DFT-PBEsol run on Mg3Sc4O9 (space group C2/m) finished: magnetic moment = 0.00 Bohr magnetons per atom